[r²SCAN+rVV10//rev-vdW-DF2] dissociation step *SiH3SiH2 → *SiH3 + *SiH2 on the (110) facet of Mo (remark: the same calculation in rev-vdW-DF2 missed its lab check; the saddle is mainly another motion than the bond's breaking; further bonds break past the saddle): activation barrier from the adsorbed reactant = 0.27 eV
[optB88-vdW//rev-vdW-DF2] CH2NHC* → CHNHC* + H* on Ru(10-11) (remark: the same calculation in rev-vdW-DF2 missed its lab check): activation barrier from the adsorbed reactant = 0.50 eV